First-principles data

[DD-RSH-CAM] orthorhombic YF₃ (#62), Ca dopant on an Y site (Ca_Y) (remark: a lower state may be missing; a further charge may be stable; this method missed its lab check): most positive stable charge state = 1 e, lower end of the stable charge-state range = -1 e
[DFT (PBEsol)] Cl on the Co site at the CSL interface between Si-terminated CoSi₂(111) and Si-terminated 3C-SiC(111), one solute atom per 1.10 nm², with SiC strained 1.5% and 1.5% to fit a 9:13 surface-cell match at 13.9° rotation (remark: not checked against measurements; an idealized interface, with no sites tried inside the SiC; a lower, rearranged form isn't counted): E_seg,min (from a substitutional site in bulk CoSi₂, negative if bound) = -0.71 eV
[DFT (r2SCAN)] BN (#186), hexagonal wurtzite, tensile loading parallel to [101̄0], cell otherwise free to deform: deformation energy ΔE at 11.2% strain in tension = 169.6 meV atom⁻¹, deformation energy ΔE at 11.9% strain in tension = 184.4 meV atom⁻¹, deformation energy ΔE at 12.5% strain in tension = 198.9 meV atom⁻¹
[r2SCAN ΔSCF on r2SCAN+rVV10 geometries] bare a-InGaZnO₄ surface, N atom (in C2H6N; bonded to 2 C, and to Ga and In of the surface) of the adsorbed product of the step Hf(NMe2)3* → Hf(NMe2)2* + NMe2* (earlier: Hf(NMe2)4 dissociates at its bond to NMe2), at a coverage of 0.86/nm² (remark: its lab check passed, but had no case like this; one small patch, and a learned potential made the glass; the product may have lower forms): binding energy Eb of the nitrogen 1s level with respect to the vacuum level of the surface without adsorbates (calibrated to one measured line) = 404.94 eV
[optB88-vdW//rev-vdW-DF2] Ni(iPr-amd)2* → Ni(CH₃CH(CH₂)NC(CH₃)NCH(CH₃)CH₃)(iPr-amd)* + H* on the mixed Al/Ni-terminated NiAl(110) surface bearing 2.4 CH₃ per nm², 1.64 nm² cell, iPr-amd: N,N'-diisopropylacetamidinate (remark: the same calculation in rev-vdW-DF2 missed its lab check on clean surfaces' barriers; any barrier to entering the layer is left out; DFT didn't follow the whole path): transition-state energy referenced to the vapour-phase reactant = -1.61 eV
[r2SCAN+rVV10] monoclinic ZrO₂, space group P21/c, doped with calcium (6.25% of cation sites) and containing 3.12% compensating oxygen vacancies, on a (001) polar-phase template at 0% epitaxial strain, in its own energetically favored orientation, one Zr₃₀Ca₂O₆₂ quasirandom configuration (remark: not checked against measurements; the polar phase is strongly distorted): energy relative to the polar o-phase (Pca2_1) film = -11.6 meV per formula unit
[ωB97M-V/C-PCM//B3LYP-D4] neutral aqueous hydrolysis of In(OH)₂(H₂O)–AsH₂ (a cluster mimicking InAs) at the In–As bond, hydrolytic cleavage in neat water with 6 additional explicit waters (remark: this method missed its lab check; the metal has fewer neighbors than in many solids, so may react far more easily than its film; the metal may hold too few waters; ωB97M-V's barriers on metals are below measured ones): ΔG‡(25 °C, largest rise from reactants or any earlier minimum) = 131.5 kJ mol⁻¹, lg(k/s⁻¹) per bond from Eyring theory in pure H2O at 25 °C = -10.2
[HSE06 ΔSCF on r2SCAN+rVV10 geometries] bare GaN(101̄0) surface, C atom (bonded to 3 H and Si; one of 3 alike) of intact adsorbed SiMe3(NMe2), at a coverage of 1.01/nm² (remark: its lab check passed, but had no case like this; at best metastable, as a reacted form is lower): binding energy Eb of the carbon 1s level with respect to the vacuum level of the surface without adsorbates (calibrated to one measured line) = 289.36 eV
[r2SCAN with a full core hole] Ga₂O₃ in the amorphous phase, O atom (neighbours Ga at 1.83 Å (which has 4 O), Ga at 1.94 Å (5 O), Ga at 2.09 Å (5 O); 1.63 Å from the defect) at an O vacancy (charge +2; the missing O was bonded to 3 Ga; nearest metals Ga at 1.9 Å, Ga at 1.9 Å, Ga at 2.0 Å, Ga at 3.1 Å and Ga at 3.2 Å), spectral broadening 1 eV, measured ZnO peak used as the energy calibration standard (remark: such values missed their lab check; a learned potential made the glass): E_onset (O K-edge, σ = 0.25 Mb) = 532.97 eV, O K-edge XAS centroid (528–548 eV) = 538.62 eV, location of the 1st of 2 maxima in the O K-edge absorption cross-section = 534.6 eV, O K-edge NEXAFS peak energy (2nd peak out of 2) = 537.2 eV
[r2SCAN-D4/SMD//B3LYP-D4] the aqueous cleavage of the Si-O bond of Si(CH3)2(OH)-OSiH3 (a cluster model of a low-k organosilicate) by H2F3⁻, 3 further explicit waters, etchant at 1 mol/L, associative path (remark: this method missed its lab check): ΔG(separated reactants → reactant complex) at 25 °C = 12.1 kJ mol⁻¹, Gibbs free energy change at 25 °C from the separated reactants to transition state 1 (Si-F bond-forming step) = 69.0 kJ mol⁻¹, relative Gibbs energy of the intermediate adduct (25 °C, separated reactants taken as zero) = 58.4 kJ mol⁻¹, Gibbs free energy of TS2 (Si–O bond cleavage with H transfer) relative to the separated reactants at 25 °C = 62.7 kJ mol⁻¹, Gibbs free energy of the product complex relative to the separated reactants at 25 °C = 8.3 kJ mol⁻¹
[transition-state theory on r2SCAN+rVV10] TiSi₂O₆ glass, one triplet O2 molecule, at one cell's bottleneck, in a ring of 3 Ti, 4 Si and 7 O atoms, centred 1.98 Å from the nearest atom of the undisturbed glass, closest contact O to O 2.39 Å (remark: not checked against measurements; a learned potential made the glass; the search can miss sites where the gas takes an electron or reacts; uncertain by an order of magnitude or more; a real film may be far more permeable): log10 of that cell's dilute-gas permeability in mol/(m s Pa) at 25 °C = -24.8, log10 of that cell's dilute-gas permeability in mol/(m s Pa) at 200 °C = -21.2, log10 of that cell's dilute-gas permeability in mol/(m s Pa) at 400 °C = -19.3, log10 of that cell's dilute-gas permeability in mol/(m s Pa) at 900 °C = -17.3
[HSE06 on r2SCAN geometries] Ga-Zn-O in the amorphous phase (Ga:Zn at. ratio 1:5), Zn atom (bonded to 4 O; 2.43 Å from the defect) at interstitial H (charge -1; as a hydroxyl; nearest metals Zn at 2.4 Å, Zn at 2.6 Å, Zn at 2.7 Å, Zn at 2.7 Å and Zn at 2.7 Å) (remark: such values missed their lab check; a learned potential made the glass; metals trap two of the electrons, and in HSE06 such forms are almost never as stable as charge +1; includes a lasting rearrangement of the glass): ⁶⁷Zn NMR quadrupolar coupling parameter C_Q = -19.6 MHz
[DFT (PBEsol)] isolated Ru_ad on Pt(111) (biaxial tension, ε = 1.5%) (remark: not checked against measurements): Ed (hopping, easiest direction) = 0.375 eV
[DFT (PBEsol)] hydroxylated α-Al₂O₃(0001) with a bridging OH density of 15.3 nm⁻², band of the C-C stretch of CH2 bonded to C and Si (mixed with the rock of CH3 bonded to C; the higher in wavenumber of 2 such; one mode per cell) at the reacting site after the step O-H* + Si(nPr)Cl3 → O-Si(nPr)Cl2* + HCl, cell area 1.4 nm² (remark: such values missed their lab check in r2SCAN+rVV10; the product may have lower forms): harmonic wavenumber = 1071 cm^-1
[optB88-vdW//rev-vdW-DF2] adsorbed HF on Ir(100) (remark: the same calculation in rev-vdW-DF2 missed its lab check): energy of adsorption (negative = exothermic) = -0.20 eV
[r2SCAN-D4//rev-vdW-DF2] solid Sr(diglyme)(C2H12B2N)2 (C2H12B2N has SMILES [BH3-][N+]([BH3-])(C)C), molecular crystal, Pnma (No. 62), 4 formula units per cell, hypothetical structure modelled on the Ca analogue (remark: the same calculation in rev-vdW-DF2 missed its lab check on differences between like compounds): electronic sublimation energy (no vibrational corrections) = 128.6 kJ mol⁻¹, sublimation enthalpy at 298 K from the static energy with a −2RT correction = 123.6 kJ mol⁻¹, D4 London dispersion contribution to the sublimation energy (no vibrations) = 68.7 kJ mol⁻¹
[r2SCAN-D4/SMD//B3LYP-D4] Zr–N bond cleavage in Zr(OH)₃-NHZr(OH)₃ (a cluster model of an oxidized zirconium nitride surface) by H₃PO₄ in aqueous solution, 3 additional explicit water molecules, 1 M etchant, pathway in which the metal first binds the incoming group (remark: this method missed its lab check; the change with temperature is unreliable; the metal has fewer neighbors than in many solids, so may react far more easily than its film; the metal may hold too few waters; ωB97M-V's barriers on metals are below measured ones; forms with a further bridge, which can be much lower, were left out): log₁₀(k_TST/s⁻¹) per bond (80 °C, [etchant] = 1 M) = 4.2, log₁₀(k_TST/s⁻¹) per bond (160 °C, [etchant] = 1 M) = 5.9
[hybrid DFT (HSE06)] O vacancy near the interface of orthorhombic HfO₂(100) on amorphous Al₂O₃, 1.0 Å from interface 2 in a-Al₂O₃, coordinated by 2 Al and 1 Hf (remark: one site in one model): total spin magnetization in charge state 0 = 0.00 Bohr magnetons, smallest Al-Al interatomic distance across the vacant site (charge state 0) = 2.91 angstrom
[r2SCAN-D4//ωB97X-D3(BJ)] the gas-phase protolysis Ta(OH)3I2 + H2O → Ta(OH)4I + HI (remark: the same calculation in ωB97M-V missed its lab check on activation energies): relative enthalpy ΔH of the singlet TS in step 2 of 2 at 298 K (separated reactants as zero) = -34.6 kJ mol⁻¹
[PBEsol on r2SCAN geometries] TaN (P-6m2), Sb migration by the interstitial mechanism (remark: not checked against measurements): migration barrier within the (001) plane = 4.68 eV, Em (3D), upper bound = 6.11 eV, formation energy of the highest transition state for Sb migration, referenced to bulk Sb = 19.05 eV, energy of the true interstitial relative to the lowest-energy configuration, in which it occupies a host site = 2.87 eV, Em for the direct interstitial mechanism, solute never residing on a host site = 2.39 eV
[HSE06 ΔSCF on r2SCAN geometries] cubic Y₂O₃, Zr dopant on an Y site paired with a Zr dopant on an Y site (Zr_Y–Zr_Y), charge 0, on the Y site with 6 O at 2.25 to 2.33 Å, atom: O with 2 Zr at 2.15 Å and 2 Y at 2.26 to 2.33 Å, 2.2 Å from the defect (remark: such values missed their lab check): O 1s binding energy shift with respect to the pristine bulk = 0.39 eV
[transition-state theory on r2SCAN+rVV10] amorphous SiO2 of low density, reaction Si-O + NH3 → Si-NH2 + H-O of one molecule with one Si-O bond, at one 1.63 Å bond picked for a low transition state, with the attacked Si bonded to 4 O, and the leaving O to 2 Si at an angle of 125° to the bond (remark: not checked against measurements; the glass is a bond-switching model; may be several orders of magnitude too high; no tunnelling or back reaction): intrinsic rate constant at 25 °C with the molecule in place at the bond (log10 of the value in s⁻¹) = -10.4, lg r at 25 °C (reaction frequency r per bond in s⁻¹, gas uptake equilibrated at 1 bar) = -10.4
[DD-r2SCAN] ferroelectric orthorhombic HfO₂, N dopant on an O site paired with a Ta dopant on a Hf site (N_O–Ta_Hf), most stable configuration of each charge state (remark: the supercell may bias an open shell's anisotropy; not checked against measurements): minimum principal component of the elastic dipole tensor, charge state -1, Fermi level at the valence band maximum (positive for expansion) = -1.3 eV, intermediate principal component of the defect elastic dipole in charge state -1, Fermi energy at the valence-band maximum, positive for a defect that expands the host = 4.2 eV, largest principal value of the elastic dipole tensor in charge state -1 with the Fermi level at the VBM (positive for lattice expansion) = 5.8 eV
[LAK on r2SCAN geometries] In₂O₃ in the amorphous phase, O atom (bonded to 3 In; to 4 In without the defect; 3.04 Å from the defect) at interstitial H (charge -1; as a hydroxyl; nearest metals In at 2.6 Å, In at 2.7 Å, In at 2.7 Å, In at 2.7 Å and In at 2.9 Å) (remark: such values missed their lab check; a learned potential made the glass; it may ionize in a larger cell; metals trap two of the electrons, and in HSE06 such forms are almost never as stable as charge +1): ¹⁷O quadrupolar coupling constant C_Q = 4.54 MHz